formula & space group & case & theory & remark & result \\
\hline
La$_2$Sb(101) & #129 & 16.4 Å thick film & DFT-LDA & doubtful: it includes the strain energy of another functional's geometry & surface energy γ 1.07 J m⁻² \\
GaPt$_3$(101) & #140 & 11.2 Å thick film & rev-vdW-DF2 & - & E$_{vac}$ − E$_F$ 5.38 eV \\
Cr$_4$Ni(001) & #69 & 9.9 Å thick film & DFT-LDA & - & E$_{vac}$ − E$_F$ 4.51 eV \\
MgO$_4$Se(100) & #82 & 10.8 Å thick film & DFT (PBEsol) & - & valence band maximum below the vacuum level 8.46 eV \\
Ag$_2$AlGaY & #129 & - & PET-OMAD-S (machine-learned potential) & - & lowest zone-center optical phonon frequency (negative if imaginary) 60.69 cm^-1 \\
Ag$_2$BiO$_3$ & #34 & Zn atom occupying an Ag lattice site (Zn$_\text{Ag}$) (3-fold site), site fraction 1/8 & r2SCAN meta-GGA & - & substitution energy -1.96 eV \\
Ge$_6$SSe$_3$Te$_2$ & #156 & neutral S antisite on the Se site (S$_\text{Se}$) (site 2 of 3), 36-site supercell & mTASK & - & calculated largest energy gap near the Fermi level 0.844 eV; calculated highest occupied to lowest unoccupied eigenvalue gap 0.844 eV \\
InRhSrZn(11-20) & #160 & 4.4 Å thick film & HSE06 hybrid DFT & - & E$_{vac}$ − E$_F$ 3.07 eV \\
AgAs$_2$AuCa$_2$(11-20) & #187 & 6.6 Å thick film & r2SCAN meta-GGA & - & E$_{vac}$ − E$_{CBM}$ 4.17 eV \\
GaNbO4 & P2/c & V substituting for Nb, 1 in 8 & HSE06 hybrid DFT & - & unit-cell edge length a 4.586 Å; cell length b 5.566 Å; c-axis length 4.914 Å; mean distance between the dopant and its 6 nearest neighbours 1.908 Å; volume change per atom -0.922 % \\
CaInB2O6 & R-3 & Ga substituting for In, 1 in 4 & DFT (PBEsol) & - & substitution energy -0.30 eV \\
Ga$_3$Zr$_5$ & - & (101) slab, thickness of about 7 Å, with substitution of the outermost Ga by Al & HSE06 hybrid DFT & - & near-Fermi-level density of states (DOS, window half-width ≈ 0.2 eV) 0.814 states/eV per atom \\
Mg2Zn3Ga4 & Fmmm & (110) surface, 4.4 Å film & HSE06 hybrid DFT & doubtful: the cells may differ in a second way, such as a distortion that only some of them made, so their differences needn't come from the stated change & E$_{vac}$ − E$_F$ 4.14 eV \\
Te$_2$V$_3$ & #139 & - & HSE06+D3(BJ) & - & near-Fermi-level density of states (DOS, window half-width ≈ 0.4 eV) 0.513 states/eV per atom \\
H$_6$Li$_2$Pt & #225 & In atom occupying a Pt lattice site (In$_\text{Pt}$), site fraction 1/8 & r2SCAN+D3(BJ) & - & calculated largest energy gap near the Fermi level 1.107 eV; calculated highest occupied to lowest unoccupied eigenvalue gap 0.000 eV \\
CoNi7 & P-6m2 & neutral B interstitial, 24-atom cell, Ni-rich & MACE-MPA-0 (machine-learned potential) & - & defect formation energy 0.37 eV \\
Hf$_3$Pd$_2$Ru & - & (110) slab, thickness of about 9 Å, with substitution of the outermost Pd by Rh & HSE06 hybrid DFT & - & near-Fermi-level density of states (DOS, window half-width ≈ 0.2 eV) 0.414 states/eV per atom \\
Sc2ZrAl5 & I4/mmm & (100) surface, 10.2 Å film & r2SCAN+D3(BJ)-ATM+SOC & doubtful: it includes the strain energy of another functional's geometry & surface energy γ 1.59 J m⁻² \\
NSc$_2$Sn(10-10) & #194 & 14.1 Å thick film & DFT (PBEsol) & - & E$_{vac}$ − E$_F$ 3.27 eV \\
Ba$_5$Mg$_4$Sr & #123 & Y atom occupying a Ba lattice site (Y$_\text{Ba}$) (4-fold site), site fraction 1/20 & HSE06 hybrid DFT & - & substitution energy 0.62 eV \\
As$_2$MgSb$_2$Sr$_4$Zn & #8 & - & HSE06 hybrid DFT & - & calculated band gap 1.04 eV \\
2H-AlCuO$_2$ & - & Zn atom occupying a Cu lattice site (Zn$_\text{Cu}$), site fraction 1/8 & BEEF-vdW & - & net spin magnetic moment per cell 0.938 Bohr magnetons; highest spin moment of any atom 0.184 Bohr magnetons \\
M'-type LuO$_4$Ta & - & Au atom occupying a Ta lattice site (Au$_\text{Ta}$), site fraction 1/4 & HSE06 hybrid DFT & - & calculated highest occupied to lowest unoccupied eigenvalue gap 3.147 eV \\
Zr5NbPt2 & P-4m2 & - & PET-OMAD-S (machine-learned potential) & - & K$_0$ 140 GPa \\